First-principles data

HISS gives a Ga monovacancy adjacent to a F-for-O substitution (V_Ga–F_O) in β-Ga2O3 (Ga site: 4-fold O coordination, mean distance 1.84 Å, O site: 3-fold Ga coordination, mean distance 1.91 Å, net moment 1 μB (q = -1) and 0 μB (q = -2), metastable geometry for q = -2) (remark: the host also self-traps holes; such barriers missed their lab check, and real ones can be far lower) a ΔE_b for h⁺ capture (Marcus), initial charge state -2 of 0.40 eV. DFT-HSE06 gives a N-for-O substitution adjacent to a N-for-O substitution (N_O–N_O) in baddeleyite-type HfO2 (at O sites with 4 Hf neighbors (average 2.20 Å) and 4 Hf neighbors (average 2.20 Å), spin moment 1 μB in the -1 charge state and 0 μB in the -2 charge state, with the -2 charge state in a metastable structure) (remark: one charge is never the lowest (negative U); the pair isn't bound at some charges; the host also self-traps holes; such barriers missed their lab check, and real ones can be far lower) a ΔE_b for h⁺ capture (Marcus), initial charge state -2 of 0.20 eV. DFT-r2SCAN gives an Ir-for-In substitution (Ir_In) in bixbyite In2O3 (space group Ia-3, #206) (6-fold O-coordinated In site, mean distance 2.18 Å, total magnetic moment 1 μB for q = +1 and 0 μB for q = 0) (remark: the carrier changes its orbital on the way; the host also self-traps holes; such barriers missed their lab check, and real ones can be far lower) a ΔE_b for h⁺ capture (Marcus), initial charge state 0 of 0.38 eV. HISS predicts that interstitial C adjacent to a S-for-C substitution (C_i–S_C) in 4H-SiC (space group P6_3mc, #186) (hexagonal C site, spin moment 0 μB in charge state +2 and 1 μB in charge state +1) (remark: it has rearranged away from the named sites; the pair isn't bound at some charges; other motions may carry the capture; the carrier changes its orbital on the way; such barriers missed their lab check, and real ones can be far lower) has a Marcus-theory energy barrier to electron capture, initial charge +2 of 0.58 eV.